r2SCAN with half a core hole run on amorphous InGaZnO4 of low density (5.24 g/cm³), O atom (neighbours Ga at 1.84 Å (which has 4 O), Zn at 1.89 Å (4 O), In at 2.20 Å (5 O)), defect-free, quenched sample 4, 1 eV broadening, energy scale calibrated to ZnO's measured peak (remark: not checked against measurements; a learned potential made the glass) finished: σ_peak (O K-edge absorption, 1st of 3 peaks) = 0.91 Mb, oxygen K-edge photoabsorption cross section at peak 2 of 3 = 1.15 Mb, σ_peak (O K-edge XAS, peak 3 of 3) = 0.75 Mb